Simulation summary

Q: What does HSE06+D3 give for chlorogermane [Cmc2₁, orthorhombic]?
A: The lowest zone-center optical phonon frequency (negative if imaginary) is 44.93 1/cm.

Task: estimate the MACE-MPA-0 (machine-learned potential) result for the Ti-Ta-Sn compound Ti₂TaSn [Cmcm, orthorhombic].
Answer: lowest zone-center optical phonon frequency (negative if imaginary) 86.50 1/cm

Task: estimate the DFT-PBEsol result for TaNb2Bi3 [I41md].
Answer: lowest zone-center optical phonon frequency (negative if imaginary) 33.86 1/cm

Task: estimate the DFT-r2SCAN result for lithium copper sulfide (LiCuS) [P6₃/mmc, hexagonal].
Answer: lowest zone-center optical phonon frequency (negative if imaginary) 52.74 1/cm

Task: estimate the DFT-PBEsol result for La₃Y₃Hg₃Mg₂Al [Imm2, orthorhombic].
Answer: lowest zone-center optical phonon frequency (negative if imaginary) 30.26 1/cm

Q: What does DFT-PBEsol give for CaCu2GaAl [I-4m2]?
A: The lowest zone-center optical phonon frequency (negative if imaginary) is 118.7 1/cm, the phonon contribution to the basal-plane electrical resistivity at room temperature is 8.395 uOhm cm, the e-ph resistivity at room temperature (I ∥ c) is 13.17 uOhm cm, the dimensionless electron–phonon coupling λel-ph is 0.373 and the electronic mean free path ℓ at room temperature is 10.13 nm.

Q: What does DFT-r2SCAN give for In₂GaAlP₃Bi [Cm, monoclinic]?
A: The lowest zone-center optical phonon frequency (negative if imaginary) is 52.63 1/cm.

Task: estimate the DFT-PBEsol result for potassium copper vanadium oxide (KCu₂VO₄) [I-42m, tetragonal].
Answer: lowest zone-center optical phonon frequency (negative if imaginary) 35.42 1/cm

Task: estimate the DFT-HSE06 result for the La-Y compound LaY₃ [P-6m2, hexagonal].
Answer: lowest zone-center optical phonon frequency (negative if imaginary) 53.05 1/cm

Q: What does DFT-r2SCAN give for NbRu2Pt [P4/mmm]?
A: The lowest zone-center optical phonon frequency (negative if imaginary) is 125.6 1/cm.

Q: What does DFT-r2SCAN give for Ba₂Ca₂As₂O [I4/mmm, tetragonal]?
A: The lowest zone-center optical phonon frequency (negative if imaginary) is 68.78 1/cm.

Task: estimate the DFT-r2SCAN result for sodium copper arsenide (Na₂CuAs) [Cmcm, orthorhombic].
Answer: lowest zone-center optical phonon frequency (negative if imaginary) 96.40 1/cm